Within LDA, ordered In0.5Al0.5N (R-3m, no. 166) is found to have an E_f of -0.87 eV per atom.

AgIn (C2/m, no. 12) ((001)-plane biaxial strain: -2.4%) was studied in LDA, where its average DOS within approximately ±0.2 eV of the Fermi level equals 0.303 states/eV per atom and its mean Fermi velocity ⟨vF⟩ equals 12.33 10⁵ m/s.

Within PBEsol+D3(BJ), ordered Ga0.5Al0.5As (Cm, no. 8) ((001)-plane biaxial strain: +2%) is found to have a computed band gap Eg of 0.61 eV.

Within PBEsol, hexagonal close-packed metallic lithium is found to have an average DOS within approximately ±0.2 eV of the Fermi level of 0.491 states/eV per atom and a mean Fermi velocity ⟨vF⟩ of 7.873 10⁵ m/s.